{"formula": "Cs2SeBr6", "sg": "Fm-3m", "xc": "PET-OMAD-S (machine-learned potential)", "bulk modulus B [GPa]": 9}